orthorhombic Cu2Si2S3O3 (space group No. 25) | TM | electronic density of states near the Fermi level (within about 0.4 eV): 0.308 states/eV per atom | spin polarization near the Fermi level: -16.28 % | largest local spin magnetic moment μ_spin: 0.136 μ_B
TaNb2Ru6Pt3 (space group C2/m) | HSE06 | electronic density of states near the Fermi level (within about 0.4 eV): 0.472 states/eV per atom | maximum zone-centre vibrational frequency of the computational cell: 240.3 1/cm